Simulation summary

crystal; space group; system; functional; remark; result
RuCp adsorbed on Ru(10-15); -; -; RPBE//rev-vdW-DF2; the same calculation in rev-vdW-DF2 missed its lab check; formation energy (reference species: Ru(s), CH₄(g), H₂(g)) 5.11 eV
the reaction CHC* → C2* + H* on Ir(111); -; -; harmonic transition-state theory on RPBE//rev-vdW-DF2; -; "log10 k_f(200 °C) in s⁻¹ -1.6; log10 k_f(300 °C) in s⁻¹ 1.0; log10 k_f(400 °C) in s⁻¹ 2.9; log10(k_rev/s⁻¹) at 300 °C, per site at unit coverages 6.6"
(001)-stacked superlattice of perovskite-structured SrTiO₃ and SrSnO₃; -; alternating 1 and 1 cation layers, zero stress, space group P1, pseudocubic axes with a ≤ b; r2SCAN+rVV10; "not checked against measurements; functionals disagree on how polar it is; the cell is polar, so this may be a frozen ferroelectric's response; its symmetry isn't settled; omits the quantum motion that keeps real SrTiO3 non-polar"; point-charge polarization with formal ionic charges 7.1 μC/cm2
Si(111) whose top-layer Si atoms each carry one H; -; etch step (*Si)GeBr3 + H(g) → *Si• + GeHBr3(g) (H• breaking the last Ge-Si back bond, from the Ge side), surface unit cell of 1.15 nm²; HSE06-D3(BJ)//r2SCAN+rVV10; not checked against measurements; "initial-state adsorption energy E_ads (negative values indicate binding) -0.01 eV; reaction energy from the separated reactants to the separated products -0.17 eV"
F-decorated O vacancy near the interface of amorphous SiO₂ on amorphous InGaZnO₄ (interface model 2); -; distance from interface 2 into the amorphous SiO₂: 1.8 Å; r²SCAN; "one site in one model; not checked against measurements"; "binding energy with respect to atomic F (positive = exothermic binding), q = +1 → +1 6.97 eV; fluorine binding energy (positive when bound, relative to the free atom) for E_F at the top of the valence band of amorphous InGaZnO₄ 4.52 eV; detachment energy of fluorine as a free atom when the Fermi level lies at midgap of amorphous InGaZnO₄ 5.27 eV; energy required to remove the F atom to a free atom, with the Fermi level at the CBM of amorphous InGaZnO₄ 6.03 eV"
a-SiO₂ with OH:Si = 1:6 (Si₃₆O₇₅H₆ cell); -; one Kr atom; transition-state theory on PBE0-D3(BJ) on r2SCAN+rVV10 geometries; "not checked against measurements; the glass is a bond-switching model; may hold only below about 10^5 Pa; uncertain by an order of magnitude or more; a real film may be far more permeable"; log10 permeability in mol/(m s Pa) at 25 °C (dilute-gas limit, median of 5 cells) -38.7
one Fe atom on free-standing single-layer h-BN with a tetravacancy (one N and its three neighbours) where O replaces each of the 6 rim atoms; -; -; r2SCAN+rVV10; this method missed its lab check; "E_bind at the most favourable binding site, free-atom reference, positive when bound 0.61 eV; saddle-point energy for permeation relative to the free atom 0.11 eV; most favorable site energy measured from bulk iron 4.27 eV; transition-state energy for passing through the sheet, relative to bulk Fe 5.00 eV; energy relative to an adatom on the pristine sheet at its deepest site -0.22 eV; transition-state energy for passing through the sheet, relative to an adatom on the pristine sheet 0.51 eV"
Si₂₇C₁₈O₄₅H₅₄ supercell representing low-k OSG (SiCOH) with 2 terminal methyls per 3 Si; -; reaction Si-O + HBr → Si-Br + H-O of one molecule with one Si-O bond, in the product state after cleavage of one typical Si–O bond (length 1.62 Å, Si–O–Si angle 139°, Si center bound to 4 O, departing O to 2 Si); r2SCAN+rVV10; the glass is a bond-switching model; "net Bader charge of the silicon atom under attack 3.15 e; partial charge (Bader) on the leaving O -1.46 e; Bader charge on the Br atom of the molecule -0.70 e; AIM charge on the hydrogen atom being transferred 0.63 e"
La,Y-codoped polar orthorhombic (Pca2_1) HfO₂ with La on 6.25% and Y on 6.25% of the cation sites and compensating vacancies on 3.12% of the O sites; -; relaxed lattice parameters and positions (zero stress), one Hf₂₈La₂Y₂O₆₂ SQS, no configurational averaging; r2SCAN+rVV10; -; "effective number of nearest neighbors of La 6.8; average bond length of La 2.407 Å; effective number of nearest neighbors of Hf 6.5; average bond length of Hf 2.126 Å; effective number of nearest neighbors of Y 6.9; average bond length of Y 2.289 Å"
otherwise H-passivated (110) surface of Ge; -; band of the Ge-H stretch of GeH bonded to three Ge (2 modes per cell) at the reacting site after the step SiH2Cl2(g) → SiHCl2* + H* (at two bonded surface atoms (bare Ge and bare Ge)), 1.4 nm² supercell; rev-vdW-DF2; the product may have lower forms; intensity-weighted average harmonic wavenumber 1971 cm^-1
gas-phase dissociation HfH(NMe2) → Hf(NMe2) + H; -; -; ωB97M-V//ωB97X-D3(BJ); "not checked against measurements; the spin-orbit correction may lower a closed shell slightly too much"; BDE at 0 K 2.90 eV
AlN(0001) with 75% of the surface Al atoms bearing NH₂ and 25% bearing NH₃; -; reaction N-H* + MoO2Br2 → N-MoO2Br* + HBr, 10 Pa gas pressure, 1.00 nm² cell; transition-state theory on rev-vdW-DF2//r2SCAN+rVV10; "this method missed its lab check on sticking probabilities; the adsorbed by-product has given its proton to another atom; the polar slab has an unscreened field"; log10 of the reverse rate constant in s⁻¹ at 250 °C 11.3
nitrogen adatom on a clean cobalt (0001) surface; -; surface coverage 1.19 /nm²; r2SCAN+rVV10; -; shortest N_ads–Co_surf bond distance 1.78 Å
amorphous phase of InGaZnO₄ (270 K/ps quench); -; "In atom (bonded to 5 O; 3.73 Å from the defect) at an O vacancy (charge +2; the missing O was bonded to 3 In and 1 Ga; nearest metals In at 2.2 Å, In at 2.3 Å, Ga at 2.3 Å, In at 2.7 Å and In at 3.4 Å)"; r²SCAN; "such values missed their lab check, which had only other elements; a learned potential made the glass; the structure isn't a minimum in HSE06"; "QCC C_Q for In-115 -212 MHz; electric-field-gradient (EFG) asymmetry η 0.75"
Ag (metallic silver); Fm-3m, No. 225; (111) CTB, normal strain of −3% across the plane (negative = compressive), σ_⊥ held at the resulting value and its work included; LDA on r2SCAN geometries; not checked against measurements; fault energy per unit area 18.0 mJ/m²
CH₂C(O)CHC(CH₂)O* → CH₂C(O)CHC(CH)O* + H* on Mo(321); -; -; rev-vdW-DF2; this method missed its lab check; activation barrier relative to the adsorbed reactant 0.47 eV
cubic diindium trioxide; -; migration of the Ga interstitial, path: the lowest for long-range travel, charge +3; HSE06; "a rival form or path lies close; not checked against measurements"; "activation volume for migration (positive when the barrier increases with pressure) -3.9 Å³; strain derivative of the migration barrier for biaxial strain in the (001) plane (tensile positive), minimum over orientations -31 meV/%; highest slope of migration energy vs. tensile biaxial strain in the (001) plane among hop orientations 94 meV/%; min. dE_m/dε over orientations (uniaxial stress ∥ [110], tensile ε > 0) -57 meV/%; upper limit over orientations of the slope of hopping barrier versus tensile strain, uniaxial loading along [110] 111 meV/%"
otherwise clean, siloxane-terminated (0001) surface of α-quartz SiO₂ at an adsorbed HF coverage of 4.9 nm⁻²; -; surface unit cell of 1.44 nm²; r2SCAN+rVV10; "a rebuilt layer, which a real surface needn't reach; from a provisional projection"; "mean ICOHP of the intact Si–O back bonds before modification, for surface Si bonded to 1 F of the added atoms -9.14 eV; mean ICOHP per intact Si–O back bond in the modified surface, surface Si carrying 1 added F -9.21 eV"
gas-phase dissociation TiCp(OH)⁺ → TiCp⁺ + OH; -; -; ωB97M-V//ωB97X-D3(BJ); not checked against measurements; 0 K dissociation energy 4.85 eV
H at an interstitial site in amorphous Ga-Zn oxide (Ga:Zn = 1:5 at. ratio); -; charge +1 (hydroxyl), O–Zn bond lengths 1.94, 2.05 and 2.07 Å, H to next O 1.71 Å; r²SCAN; "a learned potential made the glass; this method's wavenumbers just missed their lab check"; "harmonic O-H stretching frequency 2980 cm^-1; d(O–H) 1.003 Å; Bader atomic charge of H 0.63 e"
pseudomorphic Pt overlayer on Al(110); -; -; rev-vdW-DF2; "the same calculation in r2SCAN+rVV10 missed its lab check on wetting; the program warned about an electronic state; the first layer mixes with or tears the substrate; includes a change of the substrate itself"; E_b(1 ML) = (E_slab + N E_atom − E_ML/slab)/N 7.92 eV
TiCl₃(NC₄H₈) → TiCl₂(NC₄H₈) + Cl (gas phase); -; ligand: pyrrolidino; PBE0-D3(BJ)//ωB97X-D3(BJ); not checked against measurements; BDE at 0 K 4.12 eV
adatom of H on free-standing monolayer WSe2 (2H) under 4% biaxial tension; -; -; r2SCAN+rVV10; "depends on the cell's size; the same atoms are lower as another defect; not checked against measurements"; defect formation energy in the neutral charge state, with the chemical potential set by H₂ gas 1.65 eV
H_i in an m-HfO₂(001) stack with TaC(001) electrodes on both sides; -; distance to the outermost electrode plane 1.9 Å, interface 1, sheet density 7.5×10¹³ cm⁻²; PBEsol; "one site in one model; only its sign was checked against measurements"; change in n-type Schottky barrier height, ΔSBH_n (positive with rising EWF) 0.12 eV